{"compound": "monoclinic diindium triselenide (In₂Se₃)", "space_group": "#9", "method": "DFT-HSE06", "calculated E_gap [eV]": 1.48, "lab value": "In2Se3 (α): band gap 1.2 eV"}